Simulation summary

bare, unpassivated amorphous InGaZnO$_{4}$, surface Ga atom (bonded to 3 O, and to N of the adsorbate; 1.1 Å below the adsorbate-free surface's top heavy atom) beside intact adsorbed SiH(NMe2)3, adsorbed at a surface density of 0.86 × 10¹⁴ per cm² | PBEsol ΔSCF on r2SCAN+rVV10 geometries (remark: its lab check passed, but had no case like this; one small patch, and a learned potential made the glass; at best metastable, as a reacted form is lower; a bond of the surface opens) | Ga 2p3/2 binding energy shift relative to the substrate peak: 0.57 eV